the reaction Mo(C6H6)2* → Mo(C6H6)* + C6H6* on Mo(110) precovered with 1.1 C6H6 per nm², 1.75 nm² cell
functional: r2SCAN+rVV10//rev-vdW-DF2
remark: the same calculation in rev-vdW-DF2 missed its lab check on clean surfaces' barriers; the barrier may be too high, as the path starts above the reactants' lowest state; a lower path, on which other bonds change too, may exist; the path may rise further; any barrier to entering the layer is left out; only an estimate, as no saddle converged
energy of the transition state relative to the gas-phase reactant: -0.45 eV